cubic yttrium oxide (Ia-3, cubic), (F_{O} + Hf_{Y}) complex, charge -2, spin 1, on the Y site with 6 O at a mean 2.28 Å, about C1 symmetry, nucleus: Y with 5 O at 2.26 to 2.34 Å and 1 F at 2.32 Å, 3.69 Å from the atom with the most spin | r2SCAN on HSE06 geometries | Voronoi spin population of the atom: 0.054 electrons
o-hafnium oxide (Pca21, orthorhombic), (Sr_{Hf} + Ta_{Hf}) complex, charge 0, spin 1/2, about C1 symmetry, nucleus: Hf with 7 O at 2.03 to 2.27 Å, 4.0 Å from the atom with the most spin | PBEsol on HSE06 geometries (remark: this charge is never the stable one; the electron may be partly the host's own) | Voronoi spin population of the atom: 0.009 electrons
monoclinic zirconia (P21/c, monoclinic), Fe_{Zr} center, charge -2, spin 2, about C1 symmetry, nucleus: Fe with 6 O at 2.09 to 2.34 Å, part of the defect and with the most spin | r2SCAN on HSE06 geometries | Voronoi spin population of the atom: 3.699 electrons
4H-silicon carbide (P63mc, hexagonal), (Mg_{Si} + Ti_{Si}) complex, 4H polytype, charge 0, spin 1, on the quasi-cubic site of Si and the quasi-cubic site of Si, about C1 symmetry, nucleus: Si with 4 C at 1.85 to 1.88 Å, 1.85 Å from the atom with the most spin | PBEsol on HSE06 geometries (remark: the ground state is unsure) | Voronoi spin population of the atom: 0.006 electrons
B4 zinc oxide, (Cu_{Zn} + Sn_{Zn}) complex, charge +2, spin 1/2, about C1 symmetry, nucleus: Sn with 4 O at 1.95 to 1.96 Å, part of the defect, 3.49 Å from the atom with the most spin | PBEsol on HSE06 geometries | Voronoi spin population of the atom: -0.001 electrons
wurtzite gallium nitride, (Fe_{Ga} + S_{N}) complex, charge +1, spin 5/2, about C3v symmetry, nucleus: Fe with 3 N at 1.93 Å and 1 S at 2.29 Å, part of the defect and with the most spin | PBEsol on HSE06 geometries | Voronoi spin population of the atom: 3.739 electrons
rutile (titanium dioxide), Pd_{Ti} center, charge +1, spin 1/2, about C1 symmetry, nucleus: Pd with 6 O at 1.94 to 1.98 Å, part of the defect, 1.94 Å from the atom with the most spin | r2SCAN on HSE06 geometries (remark: a lower, rearranged state exists) | Voronoi spin population of the atom: 0.127 electrons
ordered Hf0.5Zr0.5O2 (Pc, monoclinic), Rh_{Hf} center, polar orthorhombic phase, Hf and Zr in alternate (001) planes, charge +1, spin 1, about C1 symmetry, nucleus: Zr with 7 O at 2.03 to 2.33 Å, 3.4 Å from the atom with the most spin | r2SCAN on HSE06 geometries | Voronoi spin population of the atom: 0.002 electrons
beta-silicon nitride, Ag_{Si} center, charge -2, spin 1/2, about Cs symmetry, nucleus: Si with 4 N at 1.65 to 1.76 Å, 3.14 Å from the atom with the most spin, mean of 2 alike | PBEsol on HSE06 geometries | Voronoi spin population of the atom: 0.007 electrons
zinc-blende gallium arsenide (F-43m, cubic), (Ga_{As} + H_{i}) complex, charge 0, spin 1/2, about Cs symmetry, nucleus: Ga with 3 As at 2.43 to 2.45 Å, 1 Ga at 2.57 Å and 1 H at 2.74 Å, 2.57 Å from the atom with the most spin | HSE06 | Voronoi spin population of the atom: 0.211 electrons | PAW-sphere s spin population of the atom: 0.024 electrons | p-projected spin magnetization within the atom's PAW sphere: 0.164 electrons | Nd↑ − Nd↓ in the atom's PAW sphere: 0.014 electrons
hexagonal lanthanum oxide, (Al_{La} + v_{O}) complex, charge +1, spin 1/2, on the O site with 6 La at a mean 2.73 Å, about Cs symmetry, nucleus: La with 7 O at 2.32 to 2.73 Å, 7.43 Å from the atom with the most spin, mean of 2 alike | r2SCAN on HSE06 geometries | Voronoi spin population of the atom: 0.001 electrons
w-aluminum nitride, (O_{N} + Si_{Al}) complex, charge -1, spin 1/2, about Cs symmetry, nucleus: Si with 3 N at 1.83 to 1.96 Å, part of the defect and with the most spin | PBEsol on HSE06 geometries | Voronoi spin population of the atom: 0.250 electrons
α-alumina (R-3c, rhombohedral), (Y_{Al} + Y_{Al}) complex, charge +2, spin 1, about C1 symmetry, nucleus: Y with 8 O at 2.07 to 2.99 Å, part of the defect, 4.27 Å from the atom with the most spin | HSE06 | Voronoi spin population of the atom: 0.015 electrons | PAW-sphere s spin population of the atom: 0.003 electrons | p-projected spin magnetization within the atom's PAW sphere: 0.026 electrons | Nd↑ − Nd↓ in the atom's PAW sphere: 0.016 electrons | f component of the site's PAW-sphere spin magnetisation: 0.006 electrons
c-silicon, (v_{Si} + Li_{i}) complex, charge +1, spin 1, about C3v symmetry, nucleus: Si with 4 Si at 2.35 to 2.36 Å, 5.78 Å from the atom with the most spin, mean of 6 alike | r2SCAN on HSE06 geometries | Voronoi spin population of the atom: 0.016 electrons
cubic diamond (carbon), (B_{C} + Mg_{C}) complex, charge 0, spin 1/2, about Cs symmetry, nucleus: C with 3 C at 1.48 to 1.50 Å and 1 Mg at 1.92 Å, with the most spin | r2SCAN on HSE06 geometries | Voronoi spin population of the atom: 0.435 electrons
zinc-blende gallium phosphide, Sn_{P} center, charge 0, spin 1/2, about C1 symmetry, nucleus: Sn with 4 Ga at 2.52 to 2.66 Å, part of the defect and with the most spin | DD-PBE0 on HSE06 geometries | Voronoi spin population of the atom: 0.254 electrons
diamond-cubic Ge (Fd-3m), Fe on Ge's site, at the measured lattice, charge -2, spin 2, about D2d symmetry, nucleus: Ge with 4 Ge at 2.43 to 2.46 Å, 4.01 Å from the atom with the most spin, mean of 4 alike | PBEsol on HSE06 geometries (remark: another electronic state than HSE06's) | Voronoi spin population of the atom: 0.029 electrons